Task: estimate the LAK on r²SCAN geometries result for a Zn atom (bonded to 4 O; 3.31 Å from the defect) at an O vacancy (charge 0; the missing O was bonded to 2 In, 1 Ga and 1 Zn; nearest metals In at 2.1 Å, Zn at 2.2 Å, In at 2.3 Å, Ga at 2.4 Å and Zn at 3.3 Å) in InGaZnO$_{4}$ in the amorphous phase (remark: such values missed their lab check; a learned potential made the glass).
Answer: ⁶⁷Zn quadrupole coupling constant (C_Q) 21.9 MHz

Task: estimate the HSE06 on r²SCAN geometries result for a Zn atom (bonded to 4 O; 2.39 Å from the defect) at interstitial H (charge -1; as a hydroxyl; nearest metals Zn at 2.3 Å, Zn at 2.3 Å, Zn at 2.4 Å, Zn at 2.5 Å and Zn at 2.7 Å) in amorphous In-Zn mixed oxide with a molar In-to-Zn ratio of 1:3 (remark: such values missed their lab check; a learned potential made the glass; it may ionize in a larger cell; metals trap two of the electrons, and in HSE06 such forms are almost never as stable as charge +1; includes a lasting rearrangement of the glass).
Answer: ⁶⁷Zn quadrupole coupling constant (C_Q) 15.6 MHz

Q: What does LAK on r²SCAN geometries give for a Zn atom (bonded to 4 O; 2.79 Å from the defect) at interstitial H (charge -1; as H on metal; nearest metals Ga at 1.6 Å, Ga at 2.5 Å, Zn at 2.8 Å, Zn at 2.9 Å and Zn at 3.4 Å) in amorphous In-Ga-Zn-O (In:Ga:Zn = 1:3:2) (remark: such values missed their lab check; a learned potential made the glass; usually not the lowest form at this charge; includes a lasting rearrangement of the glass)?
A: The ⁶⁷Zn quadrupole coupling constant (C_Q) is -13.6 MHz.

Q: What does HSE06 on r²SCAN geometries give for a Zn atom (bonded to 4 O; 2.58 Å from the defect) at interstitial H (charge -1; as a hydroxyl; nearest metals Zn at 2.4 Å, Zn at 2.4 Å, Zn at 2.6 Å, Zn at 2.6 Å and Zn at 2.7 Å) in amorphous Ga-Zn mixed oxide with a molar Ga-to-Zn ratio of 1:5 (remark: such values missed their lab check; a learned potential made the glass; metals trap two of the electrons, and in HSE06 such forms are almost never as stable as charge +1; includes a lasting rearrangement of the glass)?
A: The ⁶⁷Zn quadrupole coupling constant (C_Q) is 23.8 MHz.

Task: estimate the r²SCAN result for a Zn atom (bonded to 4 O; 3.20 Å from the defect) at interstitial H (charge +1; as a hydroxyl; nearest metals Zn at 2.5 Å, Zn at 2.6 Å, In at 2.8 Å, Zn at 2.9 Å and Zn at 3.0 Å) in amorphous In-Ga-Zn-O (In:Ga:Zn = 2:1:2) (remark: such values missed their lab check; a learned potential made the glass).
Answer: ⁶⁷Zn quadrupole coupling constant (C_Q) 20.0 MHz and η$_{Q}$ 0.10

Q: What does LAK on r²SCAN geometries give for a Zn atom (bonded to 4 O at 1.91 to 2.06 Å) in amorphous Ga-Zn mixed oxide with a molar Ga-to-Zn ratio of 1:2 (quenched structure 1, no defects) (remark: such values missed their lab check; a learned potential made the glass)?
A: The ⁶⁷Zn quadrupole coupling constant (C_Q) is 23.0 MHz.

Q: What does HSE06 on r²SCAN geometries give for a Zn atom (bonded to 4 O; 2.50 Å from the defect) at interstitial H (charge -1; as a hydroxyl; nearest metals Zn at 2.5 Å, Zn at 2.5 Å, Zn at 2.5 Å, Zn at 2.6 Å and Zn at 3.1 Å) in amorphous In-Ga-Zn-O (In:Ga:Zn = 1:1:4) (remark: such values missed their lab check; a learned potential made the glass; metals trap two of the electrons, and in HSE06 such forms are almost never as stable as charge +1)?
A: The ⁶⁷Zn quadrupole coupling constant (C_Q) is -16.8 MHz.

Q: What does LAK on r²SCAN geometries give for a Zn atom (bonded to 5 O; 2.52 Å from the defect) at an O vacancy (charge 0; the missing O was bonded to 2 In, 1 Ga and 1 Zn; nearest metals Ga at 1.3 Å, In at 2.0 Å, In at 2.4 Å, Zn at 2.5 Å and In at 3.5 Å) in amorphous In-Ga-Zn oxide (In:Ga:Zn = 4:1:1) (remark: such values missed their lab check; a learned potential made the glass)?
A: The ⁶⁷Zn quadrupole coupling constant (C_Q) is -32.0 MHz.